Calculated properties

InGaBN3 [Imm2]; DFT (PBEsol); V/N: 10.4 Å³ per atom